perovskite SrZrO3 with 1 Ga for Zr and 1 interstitial H in 8 formula units, lowest arrangement found, stress-free, space group P1, pseudocubic axes a ≤ b ≤ c / LDA (remark: the same calculation in r2SCAN+rVV10 missed its lab check; the cell is polar, so this may be a frozen ferroelectric's response) / soft-mode frequency along a 203 cm-1 / soft-mode frequency along b 233 cm-1 / soft-mode frequency along c 208 cm-1 / soft-mode share of the ionic permittivity along a 0.10 / soft-mode share of the ionic permittivity along b 0.12 / soft-mode share of the ionic permittivity along c 0.15
monoclinic hafnium(IV) oxide (P2_1/c), niobium–hydrogen complex (Nb(Hf)–H(i)), spin magnetic moments of 0 and 1 μB in charge states 0 and -1, respectively / r2SCAN + one-dimensional multiphonon theory with HSE06 coupling (remark: from an extrapolated curve; such values missed their lab check badly, and real capture can be far faster) / direct multiphonon capture cross-section at 300 K (electron capture at charge 0) 7.9e-15 cm²